First-principles data

DD-PBE0 on HSE06 geometries run on w-AlN, Ge dopant on an Al site neighboring a Zn dopant on an Al site, charge -1, spin 1/2, about C1 symmetry, nucleus: Al with 4 N at 1.89 to 1.90 Å, 5.21 Å from the atom with the most spin (remark: this charge is never the stable one; the isotropic part lacks core polarization) finished: ²⁷Al isotropic hyperfine coupling constant = 13.3 MHz, b(²⁷Al) = (A_∥ − A_iso)/2 = 0.49 MHz